HSE06+BSE gives GeGa2O4 (space group Ama2) (+1% biaxial strain in the (010) plane) a binding energy of the lowest direct exciton of 0.672 eV, an energy of the lowest bright exciton of 4.029 eV and a refractive index at 589 nm with excitons of 2.093.

G0W0+BSE predicts that YVO4 (space group I41/amd) has a binding energy of the lowest direct exciton of 1.081 eV, an energy of the lowest bright exciton of 4.585 eV and a refractive index at 589 nm with excitons of 2.049. Experimentally, it has a refractive index of 2.1 (tetragonal, single crystal, average index).

HSE06+BSE gives CaC2N2S2 (space group C2/c) a binding energy of the lowest direct exciton of 1.369 eV and a refractive index at 589 nm with excitons of 2.074.

HSE06+BSE predicts that ZrV2O4 (space group Imma) has a binding energy of the lowest direct exciton of 0.519 eV.

HSE06+BSE predicts that CsBr (space group P63/mmc) (on the lattice of CsI) has a binding energy of the lowest direct exciton of 1.147 eV, an energy of the lowest bright exciton of 3.791 eV and a refractive index at 589 nm with excitons of 1.741. Experimentally, unstrained CsBr (cubic, Pm-3m) has a refractive index of 1.663 (single crystal, at 10000 nm, 298 K).

HSE06+BSE gives Ta2WO8 (space group Cm) a binding energy of the lowest direct exciton of 0.610 eV and a refractive index at 589 nm with excitons of 2.346.

HSE06+BSE gives SnSe2O6 (space group P21/c) (+2.4% biaxial strain in the (100) plane) a binding energy of the lowest direct exciton of 0.892 eV, an energy of the lowest bright exciton of 4.401 eV and a refractive index at 589 nm with excitons of 1.931.

HSE06+BSE gives Rb2MgCdF6 (space group Fm-3m) a binding energy of the lowest direct exciton of 1.662 eV, an energy of the lowest bright exciton of 5.953 eV and a refractive index at 589 nm with excitons of 1.566.

HSE06+BSE gives thortveitite (Sc2Si2O7) (space group C2/m) (at 12 GPa) a binding energy of the lowest direct exciton of 1.146 eV, an energy of the lowest bright exciton of 6.185 eV and a refractive index at 589 nm with excitons of 1.879. In the lab, Sc2Si2O7 (thortveitite, C2/m) at ambient pressure shows a refractive index of 1.809 (single crystal, at 589 nm, greatest principal value).

HSE06+BSE gives AgTlGeF6 (space group P312) (-4.5% biaxial strain in the (0001) plane) a binding energy of the lowest direct exciton of 2.090 eV and a refractive index at 589 nm with excitons of 1.657.

HSE06+BSE predicts that RbAlF4 (space group P4/mmm) has a binding energy of the lowest direct exciton of 1.615 eV, an energy of the lowest bright exciton of 8.115 eV and a refractive index at 589 nm with excitons of 1.470.

G0W0+BSE predicts that PNO (space group Cc) has a binding energy of the lowest direct exciton of 1.688 eV, an energy of the lowest bright exciton of 6.850 eV and a refractive index at 589 nm with excitons of 1.773.

HSE06+BSE gives SiSO (space group I212121) a binding energy of the lowest direct exciton of 0.686 eV and a refractive index at 589 nm with excitons of 2.039.

HSE06+BSE predicts that alpha-BeO has a binding energy of the lowest direct exciton of 0.778 eV, an energy of the lowest bright exciton of 8.796 eV and a refractive index at 589 nm with excitons of 1.715. Measurements on it find an exciton binding energy of 175 meV (wurtzite) and a refractive index of 1.719 (hexagonal, 293 K).

HSE06+BSE predicts that Mg3ZnO4 (space group R-3m) has a binding energy of the lowest direct exciton of 0.694 eV and a refractive index at 589 nm with excitons of 1.832.

HSE06+BSE predicts that FrNa2TaO4 (space group I-42m) has a binding energy of the lowest direct exciton of 0.838 eV and a refractive index at 589 nm with excitons of 1.804.

G0W0+BSE predicts that delta-LiAlO2 has a binding energy of the lowest direct exciton of 0.733 eV, an energy of the lowest bright exciton of 8.925 eV and a refractive index at 589 nm with excitons of 1.717. In the lab, LiAlO2 (phase not stated) shows a refractive index of 1.624 (at 589 nm, in the basal plane).

HSE06+BSE predicts that SnSiO4 (space group I-4) has a binding energy of the lowest direct exciton of 1.671 eV, an energy of the lowest bright exciton of 4.032 eV and a refractive index at 589 nm with excitons of 1.643.

HSE06+BSE gives HfSiO4 (space group I41/amd) (at 5 GPa) a binding energy of the lowest direct exciton of 1.006 eV, an energy of the lowest bright exciton of 6.294 eV and a refractive index at 589 nm with excitons of 2.056.

HSE06+BSE predicts that Ba3SrTa2O9 (space group P-3m1) has a binding energy of the lowest direct exciton of 0.726 eV, an energy of the lowest bright exciton of 4.526 eV and a refractive index at 589 nm with excitons of 2.156.

HSE06+BSE predicts that cubic CdO2 has a binding energy of the lowest direct exciton of 0.754 eV.

HSE06+BSE gives CsSrH2F (space group P4/mmm) (+3% biaxial strain in the (001) plane, other dimensions held) a binding energy of the lowest direct exciton of 0.795 eV, an energy of the lowest bright exciton of 3.050 eV and a refractive index at 589 nm with excitons of 1.928.

HSE06+BSE predicts that PbCaF4 (space group I41/amd) has a binding energy of the lowest direct exciton of 1.223 eV, an energy of the lowest bright exciton of 5.123 eV and a refractive index at 589 nm with excitons of 1.813.

HSE06+BSE gives Al2TiO5 (space group Cmcm) (on the lattice of Sc2TiO5) a binding energy of the lowest direct exciton of 0.879 eV, an energy of the lowest bright exciton of 3.678 eV and a refractive index at 589 nm with excitons of 2.123. Measurements on unstrained Al2TiO5 (orthorhombic, Cmcm) find a refractive index of 2.04 (at 589 nm, greatest principal value).

HSE06+BSE gives BaMg2O3 (space group Immm) (-0.8% biaxial strain in the (100) plane) a binding energy of the lowest direct exciton of 0.514 eV and a refractive index at 589 nm with excitons of 2.017.

HSE06+BSE predicts that SiO2 (space group C2221) (at 2 GPa) has a binding energy of the lowest direct exciton of 1.244 eV and a refractive index at 589 nm with excitons of 1.587. In the lab, SiO2 (quartz, P3121) at ambient pressure shows a refractive index of 1.544 (optical frequencies). In the lab, SiO2 (α-quartz, P3121) at ambient pressure shows an exciton binding energy of 0.6 eV (single crystal, approximate, absorption edge minus first exciton peak).

HSE06+BSE predicts that Li2AgPS4 (space group I-42m) has a binding energy of the lowest direct exciton of 0.676 eV, an energy of the lowest bright exciton of 3.336 eV and a refractive index at 589 nm with excitons of 2.447.

HSE06+BSE predicts that hexagonal La2O3 (remark: doubtful) has a binding energy of the lowest direct exciton of 0.490 eV and a refractive index at 589 nm with excitons of 2.205. In experiments on it, the refractive index is 2.03 (at 589 nm).

HSE06+BSE predicts that B2ClBr5 (space group Pm) (at 8 GPa) has a binding energy of the lowest direct exciton of 0.902 eV and a refractive index at 589 nm with excitons of 2.251.

HSE06+BSE predicts that CsBi2F7 (space group Cmmm) (at 7.5 GPa) has a binding energy of the lowest direct exciton of 1.060 eV, an energy of the lowest bright exciton of 3.965 eV and a refractive index at 589 nm with excitons of 1.925.

HSE06+BSE gives ferroelectric LiNbO3 (space group R3c) (+0.5% biaxial strain in the (0001) plane) a binding energy of the lowest direct exciton of 0.706 eV, an energy of the lowest bright exciton of 4.554 eV and a refractive index at 589 nm with excitons of 2.363. As measured, unstrained LiNbO3 (R3c) has a refractive index of 2.2 (at 1550 nm).

HSE06+BSE predicts that YLuPAsO8 (space group I-4m2) (remark: doubtful) has a binding energy of the lowest direct exciton of 1.084 eV and a refractive index at 589 nm with excitons of 1.832.